Calculated properties

SiCl3OC(CH3)(CHC(CH3)(O))* → acac* + SiCl3* on the Si-terminated CoSi2(111) surface, acac: acetylacetonate
functional: RPBE//rev-vdW-DF2
remark: DFT didn't follow the whole path
TS energy vs. gas-phase reactant: 2.15 eV

surface dissociation step N2(ad) → 2 N(ad) on iridium(211) with a pre-existing fluorine coverage of 11.0 atoms per nm², surface cell area 1.09 nm²
functional: rev-vdW-DF2
remark: this method missed its lab check on clean surfaces' barriers; the barrier may be too high, as the path starts above the reactants' lowest state; the layer rearranges into a higher form than its reference, and a lower one may exist
TS energy vs. gas-phase reactant: 1.95 eV
transition-state energy relative to that on the clean surface, both referenced to the gas phase: 1.43 eV

reaction Al(CH3CH(CH2)CH3)2(CH2CHCH2)* → Al(CH3CH(CH2)CH3)(CH2CHCH2)* + CH3CH(CH2)CH3* on Al/Co-terminated CoAl(110)
functional: RPBE//rev-vdW-DF2
TS energy vs. gas-phase reactant: -0.46 eV

loss of one Cl atom from adsorbed SiH3Cl to the surface, forming SiH3* and Cl*, on Si-terminated TiSi2 (C54) (111)
functional: rev-vdW-DF2
remark: this method missed its lab check
TS energy vs. gas-phase reactant: -0.07 eV

surface reaction HCOOH_ads → HCOO_ads + H_ads on Rh(111) with 9.9 × 10¹⁴ cm⁻² of preadsorbed CO, surface cell area 1.01 nm²
functional: rev-vdW-DF2
remark: this method missed its lab check on clean surfaces' barriers; the barrier may be too high, as the path starts above the reactants' lowest state; any barrier to entering the layer is left out
TS energy vs. gas-phase reactant: 0.09 eV

H abstraction from NH3* to give NH2* and H* on Mo(110) bearing 1.1 PhEt per nm², 1.75 nm² cell, PhEt: ethylbenzene
functional: optB88-vdW//rev-vdW-DF2
remark: the same calculation in rev-vdW-DF2 missed its lab check on clean surfaces' barriers; any barrier to entering the layer is left out
TS energy vs. gas-phase reactant: -0.21 eV

*CH3N(CH3)CH2C(CH3)O → *CH3CCH2N(CH3)CH3 + *O on the Al/Ni-terminated NiAl(110) facet
functional: RPBE//rev-vdW-DF2
TS energy vs. gas-phase reactant: 0.73 eV

reaction Ru(EtCp)2* → Ru(cyclo[C(CHCH3)CHCHCHCH])(EtCp)* + H* on Ru(0001) precovered with 3.8 NH per nm², surface cell area 1.59 nm²
functional: RPBE//rev-vdW-DF2
remark: any barrier to entering the layer is left out
TS energy vs. gas-phase reactant: 2.04 eV

SiClF3(a) → SiF3(a) + Cl(a) on the Si-terminated (10-12) face of TaSi2
functional: RPBE//rev-vdW-DF2
TS energy vs. gas-phase reactant: 0.86 eV

reaction SiH3OC(CH3)(CHC(CH3)(O))* → acac* + SiH3* on Sc/Si-terminated ScSi(010) (axes c < a < b), acac: acetylacetonate
functional: RPBE//rev-vdW-DF2
remark: the program warned about an electronic state; it probably has a faster way to split
TS energy vs. gas-phase reactant: -1.59 eV

the reaction RhH(PF3)4* → RhH(PF3)3* + PF3* on Si-terminated MnP-type RhSi(011) (axes b < a < c)
functional: RPBE//rev-vdW-DF2
TS energy vs. gas-phase reactant: 1.38 eV

SiBr2I2(a) → SiBr2I(a) + I(a) on the Si-terminated (112) face of the tetragonal polymorph of MoSi2
functional: rev-vdW-DF2
remark: this method missed its lab check
TS energy vs. gas-phase reactant: -1.29 eV

SiI3N(C(CH3)(NCH(CH3)2))(CH(CH3)2)* → iPr-amd* + SiI3* on the Ni-terminated δ-Ni2Si(100) surface (axes b < a < c), iPr-amd: N,N'-diisopropylacetamidinate
functional: optB88-vdW//rev-vdW-DF2
remark: the same calculation in rev-vdW-DF2 missed its lab check; the path may rise further; only an estimate, as no saddle converged; further bonds break past the saddle
TS energy vs. gas-phase reactant: -2.03 eV

CH3CHCH2* → CH3CHCH* + H* on Cu(111)
functional: RPBE//rev-vdW-DF2
TS energy vs. gas-phase reactant: 1.78 eV

reaction Cu(dmap)2* → Cu(dmap)* + dmap* on Al-terminated θ-CuAl2(001) precovered with 3.8 CH3 per nm², 1.83 nm² cell, dmap: 1-dimethylamino-2-propoxide
functional: r²SCAN+rVV10//rev-vdW-DF2
remark: the same calculation in rev-vdW-DF2 missed its lab check on clean surfaces' barriers; the saddle has no imaginary mode on a rigid slab; the surface itself rearranges; the layer rearranges into a higher form than its reference, and a lower one may exist; the search may have missed a lower arrangement of the layer
TS energy vs. gas-phase reactant: -4.87 eV

*AlCl2I → *AlClI + *Cl on the Al/Rh-terminated RhAl(110) facet
functional: optB88-vdW//rev-vdW-DF2
remark: the same calculation in rev-vdW-DF2 missed its lab check; the saddle has no imaginary mode on a rigid slab; the top lies below the separated reactants or products
TS energy vs. gas-phase reactant: -2.33 eV

SiH3OC(CH3)(CHC(CH3)(O))* → SiH2OC(CH3)(CHC(CH3)(O))* + H* on Si-terminated NiSi2(111)
functional: optB88-vdW//rev-vdW-DF2
remark: the same calculation in rev-vdW-DF2 missed its lab check
TS energy vs. gas-phase reactant: -1.10 eV

SiCl3OH(a) → SiCl2OH(a) + Cl(a) on the Si-terminated (110) face of Mo3Si
functional: RPBE//rev-vdW-DF2
remark: DFT didn't follow the whole path
TS energy vs. gas-phase reactant: 0.70 eV

CH3CH2CH3* → CH3CH2CH2* + H* on W(110)
functional: RPBE//rev-vdW-DF2
TS energy vs. gas-phase reactant: 1.15 eV

*AlHCl2 → *AlCl2 + *H on the Al/Ir-terminated IrAl(110) facet
functional: RPBE//rev-vdW-DF2
TS energy vs. gas-phase reactant: -2.13 eV

the reaction SiH3CH3* → CH3* + SiH3* on Si-terminated tetragonal WSi2(112)
functional: RPBE//rev-vdW-DF2
TS energy vs. gas-phase reactant: 1.60 eV

the reaction SiH3OC(CH3)(CHC(CH3)(O))* → SiH2OC(CH3)(CHC(CH3)(O))* + H* on Co(0001)
functional: optB88-vdW//rev-vdW-DF2
remark: the same calculation in rev-vdW-DF2 missed its lab check; the path may rise further; it probably has a faster way to split; only an estimate, as no saddle converged; further bonds break past the saddle
TS energy vs. gas-phase reactant: -0.74 eV